We ran derived from diffusion Monte Carlo on cohesion (with LDA's fixed nodes) and from the RPA on formation and cohesion (on r2SCAN's orbitals) on Sr2O(CN2) (Pnma) and found that its RPA underestimation of the cohesive energy is 0.20 eV per atom.
We ran r2SCAN+rVV10 on HfCd (P4/nmm) and found that its calculated density is 11.54 g/cm³, its formation energy ΔE$_{cp}$ relative to the most competing phases is -10 meV/atom, its cohesive energy is 4.13 eV per atom and its electronic density of states at the Fermi level N(E$_{F}$) is 0.49 per eV per atom.